PBEsol (partly with r²SCAN force constants) + T-matrix and Boltzmann transport predicts that Zn-site Pt (PtZn) in wurtzite ZnO (charge 0, 2 unpaired electrons, off-site Pt relaxation, defect density 1×10^20 cm^-3) (remark: the same calculation in r2SCAN missed its lab check; leaves out scattering by the defect's spin or reorientation; sensitive to a small gap between the defect's levels) has an in-plane (⊥ c) lattice thermal conductivity at 300 K of 20.0 W/m·K and a lattice thermal conductivity along the c axis at 300 K of 24.3 W/m·K. PBEsol (partly with r²SCAN force constants) + T-matrix and Boltzmann transport predicts that C-site Cr (CrC) in zinc blende SiC (defect charge +2, 2S = 2, off-center Cr (vacancy-interstitial-like geometry), phonon-carrier scattering not included) (remark: the same calculation in r2SCAN missed its lab check on dopants that give free carriers; the defect's scattering is probably a little low; leaves out scattering by the defect's spin or reorientation; may not be converged in the phonon mesh; from a small supercell, whose images affect the defect strongly; the force constants are rough; sensitive to a small gap between the defect's levels) has a 300 K lattice thermal conductivity at a defect density of 1E17 cm-3 of 479 W/m·K, a lattice thermal conductivity at 300 K for a defect concentration of 1 × 10¹⁸ cm⁻³ of 446 W/m·K, a lattice thermal conductivity κl (300 K, 1e19 defects/cm³) of 306 W/m·K and a κL at 300 K with 1 × 10²⁰ defects/cm³ of 125 W/m·K. r²SCAN + T-matrix and Boltzmann transport predicts that In-site Au (AuIn) in ZnInGaO4 [R3m] (modeled as ordered, q = +2 defects at 1E20/cm³, no phonon scattering by electrons or holes) (remark: this method missed its lab check on dopants that give free carriers; the defect's scattering is probably a little low; the change in the bonds probably reaches beyond the atoms calculated; the real, disordered material conducts heat much less well) has a lattice thermal conductivity along the c axis at 300 K of 15.0 W/m·K. r²SCAN + T-matrix and Boltzmann transport gives In-site Co (CoIn) in zinc blende InAs (defect charge -1, spin moment 3 μB, concentration 1·10²⁰ cm⁻³, neglecting scattering by free electrons and holes) (remark: this method missed its lab check on dopants that give free carriers; the defect's scattering is probably a little low; leaves out scattering by the defect's spin or reorientation; the host's gap nearly or wholly closes in this functional) a lattice thermal conductivity κL at 300 K including only the force-constant perturbation of the defect of 20.4 W/m·K.